Simulation summary

Ti3B2Si (space group P63/mmc), +1.6% biaxial strain in the (0001) plane / CHGNet 0.3.0 (machine-learned potential) / elastic strain energy: 2.190 meV per atom / average in-plane stress (tensile positive): 1.573 GPa
Cd2SeTe (space group R3m, no. 160), +2% biaxial strain in the (0001) plane / GGA-PBE / elastic strain energy: 5.600 meV per atom / average in-plane stress (tensile positive): 1.333 GPa
spinel MgRh2O4 (space group Fd-3m), -2% uniaxial strain along [001] / PET-OMat-S (machine-learned potential) / elastic strain energy: 1.727 meV per atom / σ_uniaxial (tensile > 0): -2.268 GPa
Zn2PbSn (space group Pm, no. 6), -1% biaxial strain in the (001) plane / MACE-MPA-0 (machine-learned potential) (remark: doubtful) / elastic strain energy: 0.592 meV per atom / average in-plane stress (tensile positive): -0.431 GPa
ZrTi3O8 (space group Cmmm, no. 65), -1.6% biaxial strain in the (010) plane / rigid-ion Morse (force field) / elastic strain energy: 10.87 meV per atom / average in-plane stress (tensile positive): -10.20 GPa
BaSrZr2O6 (space group P4/mmm), +3% biaxial strain in the (001) plane, other dimensions held / GGA-PBEsol / elastic strain energy: 29.16 meV per atom / average in-plane stress (tensile positive): 10.35 GPa
alpha-Si3N4, -1% biaxial strain in the (0001) plane / GGA-PBE / elastic strain energy: 3.184 meV per atom / average in-plane stress (tensile positive): -4.758 GPa
WMo3S8, freestanding sheet, +1.5% uniaxial strain along a shortest lattice vector / PET-MAD-S 1.6 (machine-learned potential) / elastic strain energy: 2.607 meV per atom / uniaxial stress (tension positive): 1.864 N/m
SnGeSi2O8 (space group Imm2, no. 44), +2.4% biaxial strain in the (100) plane, other dimensions held / GGA-PBEsol (remark: doubtful) / elastic strain energy: 20.61 meV per atom
EuO (space group Fm-3m, no. 225), +1% uniaxial strain along [111], other dimensions held / MACE-MPA-0 (machine-learned potential) / elastic strain energy: 0.909 meV per atom / σ_uniaxial (tensile > 0): 1.758 GPa
NaLiTaNbO6 (space group C2, no. 5), +2% biaxial strain in the (100) plane / GGA-PBE / elastic strain energy: 4.219 meV per atom / average in-plane stress (tensile positive): 2.769 GPa
GaAlN2 (space group P3m1, no. 156), -1.5% uniaxial strain along [1-100], other dimensions held / MACE-MPA-0 (machine-learned potential) / elastic strain energy: 2.574 meV per atom / σ_uniaxial (tensile > 0): -4.968 GPa
InGa3Te4 (space group P3m1, no. 156), -2% uniaxial strain along [1-100] / MACE-MPA-0+D3(BJ) (machine-learned potential) / elastic strain energy: 2.146 meV per atom / σ_uniaxial (tensile > 0): -1.130 GPa
CsCl-type ScAl, +1.5% biaxial strain in the (111) plane / PET-OMAD-S (machine-learned potential) / elastic strain energy: 5.121 meV per atom / average in-plane stress (tensile positive): 2.847 GPa
In3PAsBi (space group Pm), +0.8% biaxial strain in the (001) plane / GGA-PBE / elastic strain energy: 1.052 meV per atom / average in-plane stress (tensile positive): 0.679 GPa
Bi2TeI (space group R-3m, no. 166), -1.2% biaxial strain in the (0001) plane / PET-MAD-S 1.6+D3(BJ) (machine-learned potential) / elastic strain energy: 1.586 meV per atom / average in-plane stress (tensile positive): -0.558 GPa
WAsBr, sheet, +0.5% biaxial strain in its plane / BLYP / elastic strain energy: 0.434 meV per atom / average in-plane stress σ2D (+ tensile, − compressive): 0.457 N/m
alpha-GaPO4 (space group P3121, no. 152), +1.2% biaxial strain in the (0001) plane / GGA-PBE / elastic strain energy: 0.475 meV per atom / average in-plane stress (tensile positive): 0.790 GPa
SnGe3Te4 (space group Cm, no. 8), -1.2% biaxial strain in the (001) plane / GGA-PBEsol / elastic strain energy: 0.868 meV per atom / average in-plane stress (tensile positive): -0.280 GPa
TaCuAl2 (space group I4/mmm, no. 139), +3.38% shear strain between [100] and [001] / PET-OMat-S (machine-learned potential) / elastic strain energy: 2.842 meV per atom / shearing stress: 1.785 GPa
rhombohedral graphite (C), -1% biaxial strain in the (0001) plane / DFT-LDA / elastic strain energy: 8.924 meV per atom / average in-plane stress (tensile positive): -14.27 GPa
YAuO2 (space group P63/mmc), -1.5% biaxial strain in the (0001) plane / GGA-PBE / elastic strain energy: 4.350 meV per atom / average in-plane stress (tensile positive): -2.618 GPa
Ge3Si3N8 (space group R3, no. 146), -3.6% biaxial strain in the (0001) plane, other dimensions held / GGA-PBEsol (remark: doubtful) / elastic strain energy: 52.89 meV per atom
CdSnO3 (space group C2/m, no. 12), +2% biaxial strain in the (001) plane / DFT-LDA (remark: doubtful) / elastic strain energy: 6.253 meV per atom
RuOS (space group Pmn21), +1.6% biaxial strain in the (001) plane / GGA-PBE / elastic strain energy: 6.636 meV per atom / average in-plane stress (tensile positive): 5.332 GPa
TaZr2N3 (space group I4/mmm), +4.5% uniaxial strain along [100] / GGA-PBEsol (remark: doubtful) / elastic strain energy: 20.32 meV per atom
W3MoO12 (space group Pmm2, no. 25), +1.2% uniaxial strain along [010] / GGA-PBE / elastic strain energy: 1.288 meV per atom / σ_uniaxial (tensile > 0): 2.523 GPa
Au3Cu (space group Pm-3m), -1% uniaxial strain along [001] / PET-OMAD-S (machine-learned potential) / elastic strain energy: 0.310 meV per atom / σ_uniaxial (tensile > 0): -0.640 GPa
Co3NiCu (space group R3m, no. 160), -1.6% uniaxial strain along [0001] / EAM (force field) / elastic strain energy: 2.350 meV per atom / σ_uniaxial (tensile > 0): -4.239 GPa
perovskite MgCNi3, -0.8% uniaxial strain along [001] / MACE-MPA-0 (machine-learned potential) / elastic strain energy: 0.600 meV per atom / σ_uniaxial (tensile > 0): -2.186 GPa
dhcp Pd (space group P63/mmc, no. 194), +2% biaxial strain in the (0001) plane / GFN1-xTB (tight binding) / elastic strain energy: 4.302 meV per atom / average in-plane stress (tensile positive): 1.739 GPa
Mg5CdO6 (space group C2/m, no. 12), -0.75% biaxial strain in the (001) plane / GGA-PBEsol / elastic strain energy: 1.366 meV per atom / average in-plane stress (tensile positive): -2.662 GPa